Simulation summary

Q: What does SevenNet-0 (machine-learned potential) give for KNa$_3$I$_4$ (space group Cmmm, no. 65) (remark: without LO-TO splitting)?
A: The highest phonon wavenumber at q = 0 (without LO–TO splitting) is 139 cm^-1.

Task: estimate the MACE-MPA-0 (machine-learned potential) result for NiW$_8$ (space group I4/mmm, no. 139) (remark: without LO-TO splitting).
Answer: highest phonon wavenumber at q = 0 (without LO–TO splitting) 174 cm^-1

Q: What does DFT-r2SCAN give for half-Heusler MgCuSb (space group F-43m) (+1.5% biaxial strain in the (001) plane) (remark: without LO-TO splitting)?
A: The highest phonon wavenumber at q = 0 (without LO–TO splitting) is 220 cm^-1.

Task: estimate the DFT-PBEsol result for KIn$_3$I$_4$ (space group Cmmm, no. 65) (remark: without LO-TO splitting).
Answer: highest phonon wavenumber at q = 0 (without LO–TO splitting) 115 cm^-1

Task: estimate the DFT-PBEsol result for HgInPS (space group R3m, no. 160) (remark: without LO-TO splitting).
Answer: highest phonon wavenumber at q = 0 (without LO–TO splitting) 322 cm^-1

Q: What does MACE-MPA-0 (machine-learned potential) give for Cu$_9$In$_2$Ge (space group P4/mmm, no. 123) (remark: without LO-TO splitting)?
A: The highest phonon wavenumber at q = 0 (without LO–TO splitting) is 196 cm^-1.

Q: What does DFT-r2SCAN give for Ba$_2$In$_6$Cd (space group P-3m1, no. 164) (remark: without LO-TO splitting)?
A: The highest phonon wavenumber at q = 0 (without LO–TO splitting) is 134 cm^-1.

Q: What does PET-OMat-S (machine-learned potential) give for GdRu2GeC (space group Cmcm) (remark: without LO-TO splitting)?
A: The highest phonon wavenumber at q = 0 (without LO–TO splitting) is 880 cm^-1.

Task: estimate the PET-OMat-S (machine-learned potential) result for Nb$_3$BC$_3$ (space group Imm2, no. 44) (remark: without LO-TO splitting).
Answer: highest phonon wavenumber at q = 0 (without LO–TO splitting) 746 cm^-1

Q: What does SevenNet-0+D3(BJ) (machine-learned potential) give for Hf$_3$Br$_2$Cl$_4$ (space group P3m1, no. 156) (remark: without LO-TO splitting)?
A: The highest phonon wavenumber at q = 0 (without LO–TO splitting) is 285 cm^-1.

Q: What does SevenNet-l3i5 (machine-learned potential) give for RbKNaSb (space group P-6m2, no. 187) (remark: without LO-TO splitting)?
A: The highest phonon wavenumber at q = 0 (without LO–TO splitting) is 138 cm^-1.

Task: estimate the DFT-r2SCAN result for AlGa (space group R-3m, no. 166) (-1.5% biaxial strain parallel to (0001), zero out-of-plane strain) (remark: without LO-TO splitting).
Answer: highest phonon wavenumber at q = 0 (without LO–TO splitting) 282 cm^-1